transition-state theory on HSE06-D3(BJ)//r2SCAN+rVV10 run on OH-terminated amorphous HfO2 (6.7 OH nm⁻²), reaction [C5H13O2Si]* + Ru(tmm)(CO)3 → [C5H13O2Si]Ru(tmm)(CO)2* + CO (Ru(tmm)(CO)3 = tricarbonyl(trimethylenemethane)ruthenium) at a full inhibitor layer of trimethoxy(propyl)silane (bound by Si(nPr)(OMe)3 + H* → SiC5H13O2* + CH4O; 2.5 per nm²), 1.19 nm² slab cell, gas phase at 10 Pa (remark: not checked against measurements; one patch of a glass that a learned potential made; with estimated vibrations) finished: Arrhenius activation energy of the reaction from the adsorbed state at 250 °C = 1.86 eV, base-10 logarithm of the unimolecular rate constant from the adsorbed state in s⁻¹ at 250 °C = -4.8, decadic logarithm of the reverse reaction rate constant, k in s⁻¹, at 250 °C = 10.8, base-10 logarithm of the reactive sticking coefficient, 250 °C = -18.5
DFT-r2SCAN run on amorphous 1:4:1 indium-gallium-zinc oxide, O atom (bonded to 2 In and 1 Ga; 3.01 Å from the defect) at an O vacancy holding one H (charge +1; as H on metal; the missing O was bonded to 1 In and 2 Ga; nearest metals Zn at 2.0 Å, In at 2.3 Å, Ga at 2.7 Å, Ga at 3.1 Å and Ga at 3.4 Å) (remark: such values missed their lab check; a learned potential made the glass; includes a lasting rearrangement of the glass) finished: oxygen-17 quadrupolar coupling C_Q = 5.39 MHz, electric field gradient asymmetry parameter = 0.71
B3LYP-D4/C-PCM with no outer waters run on water-solvated [PbF(OH)(H2O)2] complex, seesaw, S = 0 finished: internuclear distance of the Pb–F bond = 2.220 angstrom, bond distance between lead and the hydroxyl oxygen = 2.246 angstrom, d_min(Pb–OH2) = 2.695 angstrom, longest Pb–O(H2O) bond = 2.708 angstrom
r2SCAN+rVV10 run on benzotriazole adsorbed on bare C54-TiSi2(001), coverage 0.64 × 10¹⁴ cm⁻², molecular state (remark: not checked against measurements; the thin slab distorts; the surface is metastable, as it has a lower form) finished: adsorption energy (negative if bound) = -2.34 eV
B2GP-PLYP-D3(BJ)//ωB97X-D3(BJ) run on F⁻ formation from gaseous RhF2 by electron-induced ion-pair dissociation, leaving RhF⁺ (remark: not checked against measurements) finished: thermodynamic threshold energy at 0 K = 10.18 eV
DFT-r2SCAN run on wurtzite GaN in P63mc, interstitial Pt, net spin 1 μB at charge +1 and 0 μB at charge 0 (remark: this method missed its lab check) finished: (+1/0) donor level above the valence band = 0.71 eV, (+1/0) donor level below the conduction band = 1.66 eV
r2SCAN+rVV10//rev-vdW-DF2 run on reaction of Mo(CO)6(g) with 3 O2(g) to give Mo(s) and 6 CO2(g) (remark: this method missed its lab check, putting depositions too far uphill) finished: reaction energy (electronic) = -14.12 eV, ΔrG at 200 °C, pi = 1 bar for every gas = -14.79 eV, ΔrG at 300 °C, pi = 1 bar for every gas = -14.96 eV, ΔrG at 400 °C, pi = 1 bar for every gas = -15.12 eV
DD-PBE0 on HSE06 geometries run on β-Si3N4 in P63/m, Al on Si's site next to C on Si's site, charge 0, spin 1/2, about C1 symmetry, nucleus: Si with 4 N at 1.71 to 1.75 Å, 3.32 Å from the atom with the most spin finished: atomic spin population (Voronoi partitioning) = 0.001 electrons